DFT results

Within EAM (force field), gamma′-AlCo3 (under biaxial strain of -1.5% in the (001) plane) is found to have an energy relative to the unstrained cell of 5.280 meV/atom and a mean in-plane stress, positive in tension of -6.191 GPa.